| Formula | Symmetry | Method | Calculated band gap [eV] |
|---|---|---|---|
| LaTeO | Cmce | r2SCAN meta-GGA | 0.0 |
| Ti4Ag | I4/mmm | HSE06 hybrid DFT | 0.0 |